Crystal; Space group; System; Theory; Remark; Formation energy E_f [eV]
monoclinic Cu5Na3O4; Cm; neutral Cu-on-Na antisite (Cu_Na) (10-fold site), 24-atom cell, from the pure elements; PBE+D3; -; 1.95
monoclinic Ti7HfSi8; Pm; neutral vacancy on the Si sublattice (V_Si) (site 1 of 8), 32-atom cell, from the pure elements; PET-MAD-S 1.6 (machine-learned potential); -; 2.32
Ru4GeSi3; R3; neutral Ge-on-Si antisite, 32-atom cell, from the pure elements; PET-MAD-S 1.6 (machine-learned potential); -; 0.81
trigonal SnGe3; P3m1; neutral vacancy on the Ge sublattice (V_Ge) (next to 4 Ge), 36-atom cell, Ge-rich; LDA; -; 1.05
triclinic PdPtSe2S2; P-1; neutral S-on-Se antisite (S_Se) (next to 2 Pd and 1 Se), 24-atom cell, from the pure elements; rev-vdW-DF2; -; -0.21
rhombohedral Al3GaO6; R3; neutral vacancy on the O sublattice (V_O) (site 1 of 2), 40-atom cell, from the pure elements; MACE-MPA-0 (machine-learned potential); -; 7.47
monoclinic AlInCdO4; Cm; neutral vacancy on the Cd sublattice (V_Cd), under -1.6% of biaxial strain in the (11-20) plane (on the ordered crystal's own axes), 28-atom cell, from the pure elements; MACE-MPA-0 (machine-learned potential); -; 3.88
rhombohedral ZrHf4N5; R-3m; neutral vacancy on the N sublattice (V_N) (site 2 of 3), 40-atom cell, from the pure elements; PBEsol; doubtful; 3.46
trigonal VMoS3Te; P3m1; neutral S-on-Mo antisite (S_Mo), 24-atom cell, from the pure elements; LDA; doubtful: it includes the strain energy of another functional's geometry; 3.74
TaW3Se8; Pmm2; neutral Se vacancy (site 3 of 4), 24-atom cell, from the pure elements; PBE+D3(BJ); -; 2.74
tetragonal Al3AsSb2; P-4m2; neutral vacancy on the As sublattice (V_As), 24-atom cell, from the pure elements; PBE; doubtful; 3.23
tetragonal Al2CoRh; P4/mmm; neutral vacancy on the Co sublattice (V_Co), 32-atom cell, from the pure elements; PBE; -; 1.08
tetragonal HgCd2Te3; I-4m2; neutral vacancy on the Te sublattice (V_Te) (next to 2 Cd and 2 Hg), 30-atom cell, from the pure elements; PET-OMAD-S (machine-learned potential); -; 1.79
Co3NiSi8; Cmmm; neutral O interstitial, 24-atom cell, from the pure elements; r²SCAN; -; -0.67
monoclinic La3Cs3Si2I4; Cc; neutral vacancy on the Si sublattice (V_Si) (site 1 of 2), 24-atom cell, from the pure elements; AM05; doubtful: it includes the strain energy of another functional's geometry; 2.42
In2Ga2AlP5; Cm; neutral In-on-Ga antisite (site 1 of 2), 30-atom cell, from the pure elements; LDA; doubtful: it includes the strain energy of another functional's geometry; 0.18